Within r2SCAN, Y2ZnAl3 [Cmce] (no spin) is found to have a mean atomic volume of 21 Å³ per atom.
Within the bands' velocities (r²SCAN, with PBEsol's spin-orbit correction), Zr$_5$InPb$_3$ [P6$_3$/mcm, hexagonal] is found to have a Drude plasma energy at the r2SCAN level, with any correction for the spin-orbit interaction of 2.43 eV.
Within an independent-particle absorption spectrum (r²SCAN, shifted to HSE06's gap), AgZnGaTe$_3$ [Cm, monoclinic] is found to have a theoretical blueshift of the optical absorption onset from the electronic band gap of 0.21 eV, a birefringence at a wavelength of 589 nm of 0.492 and a 589 nm refractive index of 3.28.
Within r2SCAN, Li$_4$Ca$_3$Si$_2$N$_6$ [C2/m, monoclinic] (no spin) is found to have a calculated density of 2.86 g/cc and a cohesive energy of 4.53 eV per atom.
CaTi$_2$N$_3$ [P$\bar{3}$m1, trigonal] was studied in isotropic Eliashberg theory in PBEsol, where its T$_c$ (isotropic Migdal–Eliashberg) equals 7.0 K.
Bi$_2$AlSe$_4$Br [C2/m, monoclinic] was studied in HSE06, where its theoretical energy band gap equals 1.9 eV.
BaSn3O4 [P-62c] was studied in Boltzmann equation in r²SCAN, where its coherence fraction κ$_C$/(κ$_P$ + κ$_C$) at room temperature from r2SCAN BTE calculations equals 5.13 %, its r2SCAN Boltzmann-transport lattice thermal conductivity anisotropy (highest/lowest direction) at room temperature equals 3.72, its minimum over directions of the r2SCAN lattice thermal conductivity (LTC) at room temperature equals 1.85 W/(m K), its ⟨Γ/ω⟩ (phonon BTE, r2SCAN, 300 K) equals 2.62 % and its isotropic average of the lattice thermal conductivity tensor at room temperature (Boltzmann transport, r2SCAN meta-GGA) equals 3.53 W/(m K).
manganese(II) chromite [Fd$\bar{3}$m, cubic] was studied in r2SCAN (remark: without scattering by spins), where its r2SCAN phonon thermal conductivity in the a direction at room temperature from Boltzmann transport theory equals 30.97 W/(m K), its κ$_L$ along b at room temperature (r2SCAN, phonon BTE) equals 30.97 W/(m K), its r2SCAN BTE lattice thermal conductivity along c at room temperature equals 30.97 W/(m K), its κ$_L$ (avg., isotopically pure, 300 K, r2SCAN-BTE) equals 31.33 W/(m K) and its lattice thermal conductivity along the most conductive direction at room temperature (BTE, r2SCAN) equals 30.97 W/(m K).
Within r²SCAN+rVV10, the (001) face of ErUPt$_6$ [P4/mmm, tetragonal] is found to have an E$_{surf}$ of 2.3 J m⁻².
SrIr$_2$Sn$_2$ [P4/nmm, tetragonal] was studied in r²SCAN+rVV10, where its net magnetic moment μ equals 0.0 μB per atom.
The (100) face of AgGa$_5$S$_8$ [P$\bar{4}$, tetragonal] was studied in r2SCAN, where its E$_{surf}$ equals 0.5 J m⁻².
Within r2SCAN, ZrNi$_5$B$_2$ [Amm2, orthorhombic] is found to have a ΔH$_f$ of -0.3 eV per atom.